Crystal, Symmetry, Case, Theory, Remark, Result
"Cl-terminated Si(100)-(2×1), one Cl per surface dimer atom", -, "reaction SiCl4 → SiCl3* + Cl* (opening one of the surface's Si-Si bonds), 1.18 nm² supercell, gas pressure 10 Pa", transition-state theory on HSE06-D3(BJ)//r²SCAN+rVV10, r2SCAN+rVV10 missed its lab check on sticking probabilities, "Arrhenius activation energy of the reaction from the adsorbed state (250 °C) 3.77 eV; log10 of the rate constant of the reaction from the adsorbed state in s⁻¹ (250 °C) -24.2; log10 of the reverse rate constant in s⁻¹ (250 °C) -3.3; log10 of the forward rate per site in s⁻¹, ignoring the reverse reaction (250 °C) -33.2"
antiparallel bilayer of CdI2-type CaCl2 on InSe in AbbA BaC stacking, -, "site letters run upward, cations lowercase and anions uppercase, layers constrained to equal in-plane lattice constants", rev-vdW-DF2, not checked against measurements; sensitive to the choice of valence shells, interlayer spacing between the facing atomic planes 3.052 Å
Si substituting for Co at the coincidence interface of Si-terminated CoSi2(111) with bcc Ta(110), -, "one antisite per 1.22 nm² of interface, 5:8 surface-cell match, rotation angle 24.7°, Ta under 0.5% and -1.5% in-plane strain", r2SCAN, "not checked against measurements; an idealized interface, with no sites tried inside the Ta", segregation energy from a substitutional site in bulk CoSi2 (negative if bound) (most stable site) -0.04 eV
dissociative electron ionisation of isolated RhOI₂ to RhI₂⁺ + O + 2e⁻ (cation rearranged), -, -, B2GP-PLYP-D3(BJ)//ωB97X-D3(BJ), not checked against measurements, thermochemical threshold energy at 0 K 12.95 eV
Cl_O defect in a-In-Ga-Zn-O with a cation ratio of In:Ga:Zn = 3:2:1, -, "site-averaged, Fermi level at the conduction band minimum (n-type limit), ½Cl₂ and ½O₂ references", HSE06, "a learned potential made the glass; not checked against measurements; some of its traps are shallow in r2SCAN, and may ionise in a larger cell", formation energy (charge -1) 3.65 eV
"MeSH adsorbed on Si0.5Ge0.5(100)-(2×1), with one H on each dimer atom", -, molecularly adsorbed at 0.82 per nm², HSE06-D3//r²SCAN+rVV10, not checked against measurements; one random arrangement of the alloy, adsorption energy (negative if bound) -0.31 eV
beta-Ga₂O₃, C2/m, "Cl-C pair (Cl_{O}–C_{O}), lowest-energy structure taken separately for each charge", HSE06, not checked against measurements, "lowest principal value of the elastic dipole (positive if it expands the crystal) (charge +1, Fermi level at the valence band top) 9.1 eV; middle principal value of the elastic dipole (positive if it expands the crystal) (charge +1, Fermi level at the valence band top) 20.0 eV; highest principal value of the elastic dipole (positive if it expands the crystal) (charge +1, Fermi level at the valence band top) 22.4 eV"
gaseous MgF(OH)⁻, -, "doublet, anion of: fluoro(hydroxo)magnesium", ωB97X-D3(BJ), -, harmonic wavenumber (mode 1 of 6 in ascending order) 166 cm-1; harmonic wavenumber (mode 2 of 6 in ascending order) 257 cm-1; harmonic wavenumber (mode 3 of 6 in ascending order) 486 cm-1; harmonic wavenumber (mode 4 of 6 in ascending order) 518 cm-1; harmonic wavenumber (mode 5 of 6 in ascending order) 673 cm-1; harmonic wavenumber (mode 6 of 6 in ascending order) 3928 cm-1
adsorbate-free Pt(111), -, "surface Pt atom (bonded to 9 Pt, and to O of the adsorbate; 0.1 Å above the adsorbate-free surface's top heavy atom; one of 3 alike) beside the adsorbed product of the step MoO2Cl2 → MoOCl2* + O*, adsorbed at an areal density of 0.94/nm²", r²SCAN on r²SCAN+rVV10 geometries, the program warned about the relaxation's electronic state; the product may have lower forms, "Bader charge of Pt (ground state) 0.20 e; Bader charge of Pt (with the core hole, counting its charge) 0.21 e"
"MgCp2 adsorbed on bare θ-TaN(0001), ending in Ta", -, "coverage 1.12 per nm², intact", r²SCAN+rVV10, "partly dissociated, with a bond stretched by over 18%; the surface is metastable, as it has a lower form; at best metastable, as a reacted form is lower in r2SCAN+rVV10", shortest bond from adsorbate Mg to surface Ta 2.91 Å; shortest bond from adsorbate C to surface Ta 2.31 Å; shortest bond from adsorbate H to surface Ta 1.98 Å; largest change in Mg-C bond length on adsorption 0.890 Å; largest change in C-H bond length on adsorption 0.114 Å; largest change in C-C bond length on adsorption 0.078 Å
CH₂CHCH₂(ads) → CH₂CHCH(ads) + H(ads) on Si-terminated PtSi(011) (axes b < a < c), -, -, optB88-vdW//rev-vdW-DF2, the same calculation in rev-vdW-DF2 missed its lab check, activation barrier from the adsorbed reactant 1.10 eV
adsorbate-free Ru(0001), -, "surface Ru atom (bonded to 9 Ru, and to C of the adsorbate; level with the adsorbate-free surface's top heavy atom; one of 6 alike) beside reacted GaMe3 (split into CH3Ga (on Ru) and 2 × CH3 (on Ru)), adsorbed at an areal density of 0.99/nm²", PBEsol ΔSCF on r²SCAN+rVV10 geometries, "its lab check passed, but had no case like this; other products may be lower", "core-level Ru 3d5/2 binding energy (from the Fermi level, calibrated to one measured line) 279.81 eV; core-level Ru 3d5/2 binding-energy shift (relative to the substrate's own line) -0.18 eV"